Q: What does r²SCAN+rVV10 give for wurtzite Ga$_{0.75}$Sc$_{0.25}$N with charge-compensating vacancies on 4.17% of cation sites and 4.17% of N sites (stress-free, one quasi-random Ga34Sc12N46 cell, lowest unconstrained path found for polarization reversal in 48 formula units) (remark: not checked against measurements)?
A: The transition-state energy for polarization switching, relative to the initial polar state is 98.4 meV per formula unit.

Task: estimate the r²SCAN+rVV10 result for Sr substituting for Hf paired with an O vacancy at the 180° domain wall on (010) in polar orthorhombic (Pca2₁) HfO$_{2}$ (with the tetragonal pattern kept and the polar layers in register, charge 0, defect at (0, 0, 0) and (0.25, -0.25, -0.25) of the non-polar parent's cell, 3-fold O site, one defect per 53 Å² of wall, wall moving with oxygen staying in its cation tetrahedron) (remark: not checked against measurements).
Answer: DW migration barrier, defect-free, same wall area 0.264 eV

Task: estimate the PBE0-D3(BJ)//ωB97X-D3(BJ) result for the gas-phase ion-pair formation e⁻ + CaMe → Ca⁺ + CH3⁻ + e⁻ (remark: not checked against measurements).
Answer: thermochemical threshold E$_{th}$(0 K) 7.68 eV

Task: estimate the PBEsol ΔSCF on r²SCAN+rVV10 geometries result for a Si atom (bonded to 3 H and N; one of 2 alike) of intact adsorbed trisilylamine on bare, unpassivated (100) TiN (coverage 0.86 per nm²) (remark: its lab check passed, but had no case like this; at best metastable, as a reacted form is lower).
Answer: Si 2p3/2 BE (vs. E$_{F}$, one-point calibration to experiment) 101.98 eV

Q: What does r²SCAN+rVV10 give for an N atom (bonded to 2 C and Si; one of 3 alike) of intact adsorbed SiH(NMe2)3 on bare Cu(111) surface (coverage 1.14 per nm²)?
A: The N–C bond length is 1.45 Å, the N–Si bond length is 1.70 Å and the z coordinate relative to the highest non-hydrogen atom of the slab without adsorbate is 3.8 Å.

Q: What does r2SCAN give for a zirconium substitutional on hafnium in baddeleyite-type HfO$_{2}$ (charge 0)?
A: The Hf Bader charge (mean of 4 atoms, 3.4 Å from defect centre) is 2.65 e, the Bader charge on a single Hf atom at 3.5 Å from the defect centre is 2.65 e, the Bader charge on a single Hf atom at 3.6 Å from the defect centre is 2.65 e, the Bader charge on a single O atom at 3.6 Å from the defect centre is -1.29 e, the Bader charge on a single Hf atom at 4.0 Å from the defect centre is 2.65 e and the O Bader charge (mean of 2 atoms, 5.4 Å from defect centre) is -1.35 e.

Task: estimate the B2GP-PLYP-D3(BJ)//ωB97X-D3(BJ) result for the loss of Cl⁻ from TiF$_{3}$Cl on gas-phase electron attachment to leave neutral TiF$_{3}$ (remark: not checked against measurements).
Answer: thermochemical threshold E$_{th}$(0 K) 0.55 eV

Q: What does ωB97M-V//ωB97X-D3(BJ) give for gaseous Rh(PF3)⁻ (singlet, anion of: (trifluorophosphine)rhodium)?
A: The electronic energy of the triplet state with respect to the singlet state is 0.52 eV.

Q: What does r2SCAN give for the (10-13) twin boundary in WC-type MoP?
A: The largest cavity radius, center to nearest nucleus is 2.22 Å.

Q: What does r²SCAN+rVV10//rev-vdW-DF2 give for SiH2Cl adsorbed on Si-terminated tetragonal MoSi2(112) precovered with 16.9 Si per nm² (1.24 nm² cell) (remark: the same calculation in rev-vdW-DF2 missed its lab check on clean surfaces; the surface itself rearranges; the layer rearranges into a lower form than its reference; the layer has a lower arrangement that the search missed)?
A: The ΔE$_{f}$ (vs. SiH$_{4}$(g), HCl(g), H$_{2}$(g)) is -1.82 eV.

Q: What does ωB97X-D3(BJ) give for the homogeneous gas reaction MoO$_{2}$Cl$_{2}$ + SiH$_{4}$ → MoH(O)(SiH$_{3}$O)Cl$_{2}$ (addition route)?
A: The silicon–hydrogen distance across the broken bond in the product is 4.11 Å, the Mayer's bond order for the ruptured silicon-hydrogen bond in the reaction product is 0.00, the Mo-H distance in the product (new bond) is 1.66 Å, the product Mayer bond order for the newly created Mo–H bond is 0.91, the Si-O distance in the product (new bond) is 1.67 Å and the product Mayer bond order for the newly created Si–O bond is 0.95.

Task: estimate the r²SCAN with HSE06 band edges result for ruthenium at an interstitial site in hafnon (HfSiO$_{4}$) (remark: a lower state may be missing).
Answer: highest stable charge q 4 e

Q: What does r²SCAN+rVV10 give for Cr substituting for Mo in free-standing monolayer 2H-MoSe$_{2}$ (remark: such values missed their lab check)?
A: The (-/0) level relative to the valence band maximum is 1.39 eV, the (-/0) level's depth below the conduction band minimum is 0.18 eV, the (0/-1) transition level referenced to vacuum is -4.19 eV, the (2-/-) level relative to the valence band maximum is 2.26 eV, the (2-/-) level's depth below the conduction band minimum is -0.69 eV and the (-1/-2) transition level referenced to vacuum is -3.32 eV.

Task: estimate the ωB97M-V//ωB97X-D3(BJ) result for gaseous WFCl2 (name: dichlorofluorotungsten).
Answer: W 5d character of the vertically ionized orbital 79 %, F 2p character of the vertically ionized orbital 10 %, Cl 3p character of the vertically ionized orbital 8 % and root-mean-square (RMS) radius of the orbital from which the electron is removed in vertical ionization 1.4 Å

Task: estimate the r²SCAN+rVV10//rev-vdW-DF2 result for Zn$_{6}$Mo in No. 225 (remark: not checked against measurements).
Answer: ΔG$_{f}$(200 °C), harmonic approximation -0.006 eV/atom, ΔG$_{f}$(300 °C), harmonic approximation -0.002 eV/atom and ΔG$_{f}$(400 °C), harmonic approximation 0.003 eV/atom

Task: estimate the HSE06 on r²SCAN+rVV10 geometries result for a freestanding ZrO$_{2}$ membrane with (110) faces and 2 cation layers, derived from the tetragonal P42/nmc polymorph (indexed on a 3.6 × 3.6 × 5.2 Å cell, in-plane lattice relaxed, with areas as cut, bare, held to its symmetry) (remark: not checked against measurements; the film left that phase as it relaxed, and what it became depends on the search).
Answer: slab energy in excess of the bulk crystal divided by the total area of both surfaces 2.225 J/m², E$_{rel}$ (reference: bulk monoclinic P21/c) 1932.2 meV per cation and magnitude of the vacuum potential step across the slab 0.00 eV

Q: What does PBEsol give for the band of the O-H stretch of OH bonded to Si (the lower in wavenumber of 2 such; one mode per cell) at the reacting site before the step O-SiH2I* + H2O → O-SiH2(OH)* + HI (earlier: SiH2I2 binds at O-H and loses I as HI) on α-cristobalite SiO2(101) with 4.9 single silanols per nm² (1.6 nm² cell) (remark: such values missed their lab check in r2SCAN+rVV10)?
A: The harmonic wavenumber is 3508 1/cm.

Q: What does rev-vdW-DF2 give for the surface reaction CH$_{3}$C(CH)NC(CH$_{3}$)N_ads → CH$_{3}$C(CH)N_ads + CH$_{3}$CN_ads at the Al/Ni-terminated (110) surface of NiAl (remark: not checked against measurements)?
A: The ΔE of reaction with adsorbates at infinite separation is 0.34 eV.

Q: What does ωB97M-V/SMD//B3LYP-D4 give for the reaction in which peroxyacetic acid oxidizes the Si–Ge bond of Si(OSiH$_{3}$)(GeH$_{3}$)$_{2}$-GeH$_{3}$, a molecular model of SiGe underneath its native oxide, in water (3 further explicit waters, etchant at 1 mol/L, one-step oxidation) (remark: this method missed its lab check; the change with temperature is unreliable; ωB97M-V's barriers for Ge and SiGe are far above those from measured etch rates)?
A: The Δ‡G at 80 °C (greatest increase from the reactants or any preceding local minimum) is 109.9 kJ mol⁻¹ and the base-10 logarithm of the per-bond Eyring rate in s⁻¹ at 80 °C and an etchant concentration of 1 mol L⁻¹ is -3.4.

Q: What does rev-vdW-DF2 give for the elementary step CH$_{3}$CHC(C)O* + O* → CH$_{2}$CHC(C)O* + OH* on Mo(321)?
A: The C-H bond length in the transition state (breaking bond) is 1.38 Å, the H-O bond length in the transition state (forming bond) is 1.25 Å, the imaginary frequency of the transition state (magnitude, rigid slab) is 1386 1/cm, the q$_{ads}$(TS), net Bader charge is -2.26 e and the ΔZPE‡ (forward) is -0.10 eV.

Task: estimate the PBEsol result for an anatase TiO$_{2}$ supercell of 12 formula units with 2 Ti replaced by Y and 1 O vacancy (lowest arrangement found, stress-free, space group P1, the ideal anatase cell's axes a ≤ b) (remark: not checked against measurements).
Answer: cell parameter a 3.786 Å, length of lattice vector b 3.884 Å, cell parameter along the c axis 10.018 Å, volume per formula unit 36.82 Å3 and maximum deviation of the cell angles from 90° 0.4 deg

Q: What does optB88-vdW//rev-vdW-DF2 give for the reaction cyclo[C(CH2CH3)(Si)CHCHCHCH]* → (EtCp)* + Si* on Ni-terminated δ-Ni2Si(100) (axes b < a < c) (remark: the same calculation in rev-vdW-DF2 missed its lab check)?
A: The intrinsic activation energy of the surface step, from the adsorbed reactant is 0.69 eV.

Task: estimate the LAK on r²SCAN geometries result for a Ga atom (bonded to 4 O; 3.54 Å from the defect) at an O vacancy holding one H (charge -1; as H on metal; the missing O was bonded to 1 In and 3 Zn; nearest metals Zn at 1.6 Å, Zn at 1.8 Å, In at 2.0 Å, Zn at 2.1 Å and Zn at 3.5 Å) in amorphous InGaZnO_x (In/Ga/Zn molar ratio 1/1/4) (remark: such values missed their lab check; a learned potential made the glass; it may ionize in a larger cell; metals trap two of the electrons, and in HSE06 such forms are almost never as stable as charge +1).
Answer: ⁷¹Ga quadrupolar coupling constant C_Q 10.4 MHz

Task: estimate the r²SCAN+rVV10 result for GaN(0001), with OH on three in four of the top Ga atoms and H2O on the rest, after adsorbing 5.7 HCl per nm² (1.05 nm² cell) (remark: a rebuilt layer, which a real surface needn't reach; the polar slab has an unscreened field; the starting surface has a lower form).
Answer: vacuum level shift relative to the unmodified surface, referenced to the electrostatic potential deep in the slab 0.72 eV

Task: estimate the RPBE//PBE0-D3(BJ) result for the gas-phase reaction CH3NC(CH3)NCH2 → CH3CNCH3 + CH2N (remark: not checked against measurements).
Answer: reaction enthalpy at 298 K 262.4 kJ mol⁻¹

Q: What does transition-state theory on ωB97M(2)//PBE0-D3(BJ) give for the gas-phase reaction BCl2(NHEt) → BHCl2 + HN=CHMe (remark: not checked against measurements)?
A: The log10 of the first-order rate coefficient at the high-pressure limit, in s⁻¹, at 200 °C is -14.5, the log10 of the first-order rate coefficient at the high-pressure limit, in s⁻¹, at 300 °C is -9.7 and the log10 of the first-order rate coefficient at the high-pressure limit, in s⁻¹, at 400 °C is -6.3.

Task: estimate the r2SCAN result for oxygen at an interstitial site in RuSi in No. 221 (another low site, O next to 2 Si and 2 Ru, 1.60 Å from the nearest ideal Si site) (remark: not checked against measurements).
Answer: ΔE without ZPE vs. the lowest-energy r2SCAN site (O next to 2 Si) 0.03 eV

Q: What does HSE06 give for Y on Si's site in β-Si3N4 in P63/m (net spin 2 μB at charge +1 and 1 μB at charge 0) (remark: it has rearranged away from the named sites)?
A: The mass-weighted structural difference ΔQ = (Σ m$_{i}$ ΔR_i²)^½ between charge states +1 and 0 is 1.37 amu^½ Å and the max. atomic displacement, +1/0 is 0.16 Å.

Task: estimate the PBE0-D3(BJ)/SMD//B3LYP-D4 result for the aqueous cleavage of the Si-O bond of SiF-O at a corner of the cage Si4O6, whose other corners bear H (a cluster model of SiO2) by acid hydrolysis with H3O⁺ (3 further explicit waters, etchant at 1 mol/L, associative path) (remark: this method missed its lab check; probably too high, as the hydronium must stay beside the bond).
Answer: complexation free energy at 25 °C (reactant complex minus separated reactants) 32.6 kJ mol⁻¹, Gibbs free energy difference ΔG at 25 °C of transition state 1 (Si-O formation accompanied by H transfer) with respect to the sum of the isolated reactants 59.8 kJ mol⁻¹, ΔG of the first intermediate (adduct) vs. separated reactants at 25 °C 51.5 kJ mol⁻¹, relative Gibbs energy of TS2 (Si-O formation and H transfer, 25 °C, separated reactants = 0) 66.4 kJ mol⁻¹, Gibbs free energy change from the separated reactants to the second intermediate, an adduct, at 25 °C 54.2 kJ mol⁻¹ and G$_{rel}$ of the 3rd TS (H transfer, T = 25 °C, zero at separated reactants) 56.2 kJ mol⁻¹

Task: estimate the RPBE on rescaled r²SCAN geometries result for a free-standing 0.57 nm diameter [100] nanowire of WSi$_{2}$ in No. 139 (6 atoms per repeat, as W2Si4) (remark: this method missed its lab check on elements' work functions; partly reconstructed from the ideal cut).
Answer: work function 4.18 eV

Task: estimate the r2SCAN result for carbon interstitial migration in rhombohedral AlLaO$_{3}$ (path: the lowest for long-range travel within one plane, charge +4) (remark: not checked against measurements).
Answer: activation barrier for hopping 2.03 eV

Task: estimate the HSE06//r²SCAN+rVV10 result for the reaction 1/2 O2(g) → O(surface) on monolayer MoS2, after adsorbing 2.9 O per nm² (1.40 nm² cell) (remark: not checked against measurements; this coverage is unstable against its neighbours, or a lower structure was missed).
Answer: mean ΔE$_{rxn}$ from zero up to this coverage -0.30 eV and coverage-averaged reaction energy, 0.7 nm⁻² → this coverage -0.28 eV